{"formula": "Pb3SSeTe", "sg": "P2_1/m, No. 11", "case": "(010)-oriented surface, slab thickness = 8.7 Å", "xc": "DFT-HSE06", "calculated band gap [eV]": 1.7}
{"formula": "tetragonal IrV", "case": "W_V, 1 out of 16", "xc": "BEEF-vdW", "density of states N(E) averaged over approximately E_F ± 0.4 eV [states/eV per atom]": 1.084}
{"formula": "GaSi3Y3", "sg": "Imm2, No. 44", "xc": "DFT-PBEsol", "density of states N(E) averaged over approximately E_F ± 0.2 eV [states/eV per atom]": 0.410}
{"formula": "Au3BaBi3", "sg": "P6_3/m, No. 176", "case": "(0001)-oriented surface, slab thickness = 7.2 Å", "xc": "DFT-HSE06", "calculated band gap [eV]": 0.3}
{"formula": "thallium chloroplatinate", "sg": "Fm-3m, No. 225", "case": "Br_Cl, 1 out of 24", "xc": "DFT-HSE06", "calculated maximum bandgap in the neighbourhood of the Fermi energy [eV]": 2.915, "calculated gap between the highest occupied and lowest unoccupied levels [eV]": 2.915}
{"formula": "indium gallium zinc oxide", "sg": "R3m, No. 160", "case": "Mg_Ga, 1 out of 4", "xc": "r2SCAN+rVV10", "substitution energy [eV]": 0.2}
{"formula": "CN5Nb4Ta2", "sg": "C2/m, No. 12", "case": "(100)-oriented surface, slab thickness = 16.9 Å", "xc": "DFT-PBEsol", "γ_surf [J m-2]": 2.6}
{"formula": "delta3-molybdenum mononitride", "case": "Li_Mo (site 1 of 2), 1 out of 16", "xc": "DFT (LDA)", "remark": "doubtful: it includes the strain energy of another functional's geometry", "substitution energy [eV]": -0.4}
{"formula": "Ca5O6Sr", "sg": "C2/m, No. 12", "case": "Bi_Ca (site 1 of 3), 1 out of 15", "xc": "MS1", "remark": "doubtful: it includes the strain energy of another functional's geometry", "substitution energy [eV]": 6.1}
{"formula": "Nb2Co3Cu", "sg": "R-3m", "case": "neutral Cu-on-Nb antisite, 24-atom cell", "xc": "OFR2", "density of states N(E) averaged over approximately E_F ± 0.4 eV [states/eV per atom]": 1.202, "spin polarization near the Fermi level [%]": -12.68, "net magnetic moment of the simulation cell (spin only) [μ_B]": 13.22, "largest atomic spin magnetic moment [μ_B]": 1.041}
{"formula": "NiAuSn4", "sg": "P21/c", "case": "(001) surface, 13.2 Å film", "xc": "DFT-HSE06", "remark": "doubtful", "density of states N(E) averaged over approximately E_F ± 0.2 eV [states/eV per atom]": 0.452}
{"formula": "La2O5Se2Ta2", "sg": "I4/mmm, No. 139", "case": "(101)-oriented surface, slab thickness = 12.0 Å", "xc": "MACE-MPA-0 (machine-learned potential)", "γ_surf [J m-2]": 0.7}
{"formula": "At2Mn", "sg": "C2/m, No. 12", "case": "Li_i^{0}, supercell size: 36 atoms, chemical potential limit: At-rich", "xc": "BEEF-vdW", "E_f [eV]": -0.4}
{"formula": "CoFeMnPd", "sg": "P4mm, No. 99", "case": "Va_Co^{0}, calculated in a cell of 32 atoms", "xc": "DFT-PBEsol", "density of states N(E) averaged over approximately E_F ± 0.4 eV [states/eV per atom]": 1.227, "spin polarization near the Fermi level [%]": 12.44, "net magnetic moment of the simulation cell (spin only) [μ_B]": 53.89, "largest atomic spin magnetic moment [μ_B]": 2.894}
{"formula": "orthorhombic LaInO3", "sg": "Pnma", "case": "Y substituting for In, 1 in 8", "xc": "DFT-HSE06", "substitution energy [eV]": -5.0}
{"formula": "Rb2TlInI4", "sg": "P2/m", "case": "Te substituting for I (next to 2 In, 3 Rb and 1 Tl), 1 in 16", "xc": "r2SCAN+rVV10", "remark": "doubtful: it includes the strain energy of another functional's geometry", "substitution energy [eV]": 2.0}
{"formula": "O8P2W", "case": "nanosheet", "xc": "DFT-PBEsol", "valence band maximum below the vacuum level [eV]": 9.6}
{"formula": "Al6CuNi3", "sg": "P3m1, No. 156", "case": "Ga_Al (site 1 of 6), doped with 4.17% gallium", "xc": "r2SCAN+rVV10", "density of states N(E) averaged over approximately E_F ± 0.4 eV [states/eV per atom]": 0.214}
{"formula": "Mo2Ta2W3", "sg": "C2/m, No. 12", "case": "N_i^{0}, calculated in a cell of 28 atoms", "xc": "MVS", "density of states N(E) averaged over approximately E_F ± 0.4 eV [states/eV per atom]": 0.469}
{"formula": "Pd4Pt4Zn3", "sg": "Cm", "xc": "PET-OMAD-S (machine-learned potential)", "Hill shear modulus [GPa]": 52.61, "aggregate Young's modulus Y (VRH) [GPa]": 144.7, "maximum zone-centre phonon frequency ω_max of the modelled cell [1/cm]": 210.8, "mixing energy relative to Pd8Zn3 and Pt8Zn3 in the C2/m structure [meV/atom]": -9.722, "ν (Hill average)": 0.375, "longitudinal wave speed c_L in a polycrystal [km s⁻¹]": 4.228}
{"formula": "CoPtZn2", "sg": "Fm-3m, No. 225", "case": "(110)-oriented surface, slab thickness = 8.3 Å", "xc": "DFT-HSE06", "density of states N(E) averaged over approximately E_F ± 0.2 eV [states/eV per atom]": 0.278, "largest atomic spin magnetic moment [μ_B]": 1.949}
{"formula": "PtPb2", "sg": "I4/mcm", "xc": "SevenNet-l3i5 (machine-learned potential)", "mean atomic volume [Å3/atom]": 24}
{"formula": "PaO2", "sg": "Fm-3m", "case": "(110) surface, 9.5 Å film", "xc": "DFT-HSE06", "work function Φ [eV]": 2.4}
{"formula": "Ge7S3Se2Te2", "sg": "Cm", "case": "neutral Se-on-Te antisite (site 2 of 2), 42-atom cell", "xc": "DFT (LDA)", "calculated gap between the highest occupied and lowest unoccupied levels [eV]": 0.162}
{"formula": "LiTi3O6", "sg": "R3", "case": "neutral Li vacancy, 40-atom cell", "xc": "DFT-r2SCAN", "mean radial shift ⟨Δr⟩ of the defect's first neighbours (negative if inward) [Å]": 0.070, "max. displacement of host atoms [Å]": 0.085}
{"formula": "Ta5Ti2", "sg": "I4/mmm, No. 139", "case": "Va_Ta^{0} (next to 13 Ta and 1 Ti), calculated in a cell of 35 atoms", "xc": "DFT-r2SCAN", "density of states N(E) averaged over approximately E_F ± 0.4 eV [states/eV per atom]": 1.339}
{"formula": "Ba2Ni2As2N", "sg": "P-1", "xc": "MACE-MPA-0 (machine-learned potential)", "mean atomic volume [Å3/atom]": 21}
{"formula": "Ta2MoGe2Si4", "sg": "C2", "case": "(001) surface, 19.8 Å film", "xc": "HISS+SOC", "work function Φ [eV]": 4.3}
{"formula": "Se5Y6Zn", "sg": "C2/m, No. 12", "case": "Zn_i^{0}, relative to the pure elements, supercell of 36 atoms", "xc": "DFT-r2SCAN", "E_f [eV]": 3.0}
{"formula": "CaInMg", "sg": "P4/nmm, No. 129", "xc": "DFT-PBEsol", "mean atomic volume [Å3/atom]": 27}
{"formula": "β-tungsten silicide", "case": "Sr_W, 1 out of 9", "xc": "PET-MAD-S 1.6 (machine-learned potential)", "substitution energy [eV]": 4.6}
{"formula": "Cu2NbPt5", "sg": "C2/m, No. 12", "case": "Pt_Cu^{0}, calculated in a cell of 32 atoms", "xc": "DFT-r2SCAN", "density of states N(E) averaged over approximately E_F ± 0.4 eV [states/eV per atom]": 0.604}